Computed values

Task: estimate the r²SCAN-D4/SMD//B3LYP-D4 result for the aqueous cleavage of the Si-N bond of Si(CH3)(NH2)2-NHSiH3 (a cluster model of SiCN) by two HF (3 further explicit waters, etchant at 1 mol/L, its parts already together, associative path) (remark: this method missed its lab check).
Answer: relative Gibbs energy of intermediate 4 (adduct, 25 °C, separated reactants taken as zero) -63.4 kJ/mol, ΔG‡ of TS5 measured from the separated reactants (H-transfer step, 25 °C) -55.7 kJ/mol, relative Gibbs energy of intermediate 5 (adduct, 25 °C, separated reactants = 0) -50.4 kJ/mol, ΔG(isolated reactants → TS6) at 25 °C with the Si-N bond breaking in TS6 -46.4 kJ/mol and G(product complex) − G(separated reactants) at 25 °C -112.6 kJ/mol

Q: What does LC-ωPBE-D3(BJ)/SMD//B3LYP-D4 give for Ge-N scission by HCl at an oxidized Ge nitride surface (aqueous, cluster model GeF3-NHGe(OH)3) (3 more waters included explicitly, 1 mol dm⁻³ etchant with its components already associated, proceeds associatively) (remark: this method missed its lab check)?
A: The relative Gibbs energy of intermediate 4 (adduct, 25 °C, separated reactants taken as zero) is -47.5 kJ/mol and the G(product complex) − G(separated reactants) at 25 °C is -59.4 kJ/mol.